one Sr atom on free-standing monolayer 1H-WS2 with O in place of one S of the upper face, where it lands from below; r²SCAN+rVV10 (remark: the spin state depends on the k-mesh); Hirshfeld moment of Sr: 0.70 μB; net spin moment: 2 μB